Simulation summary

Task: estimate the r²SCAN result for MnLi2NaF6 (P21/c, #14).
Answer: magnetic moment 0.40 μ_B/atom

Q: What does r²SCAN give for PdCo2 (P-3m1, #164)?
A: The magnetic moment is 1.36 μ_B/atom.